DFT results

Formula  Symmetry  System  Functional  net μ_spin per cell [μB]  Maximum site-projected spin moment [μB]
Cs₂PdH₄  #136  neutral point defect V_H (site 2 of 2), 28-atom cell  GGA-PBEsol  1.001  0.285